DFT results

the reaction Ru(Me-amd)2(CO)2* → Ru(Me-amd)2(CO)* + CO* on Al-terminated RuAl(100) precovered with 22.3 Ru per nm², 1.61 nm² cell, Me-amd: N,N'-dimethylacetamidinate by optB88-vdW//rev-vdW-DF2 (remark: the same calculation in rev-vdW-DF2 missed its lab check on clean surfaces' barriers; an adsorbed state may be short-lived; the program warned about an electronic state; the search may have missed a lower arrangement of the layer) => activation barrier from the adsorbed reactant 0.30 eV